Simulation summary

Calculations on the Zn-Co-Pd compound ZnCoPd6 (No. 164) (superlattice with 2/2 periodicity) with r2SCAN meta-GGA yield a magnetic moment of 0.41 Bohr magnetons per atom.